DFT results

Within r2SCAN+rVV10, the (130) surface of In4S (I4/m) (remark: perhaps lowered by a distortion) is found to have a surface energy σ of 0.39 J m⁻².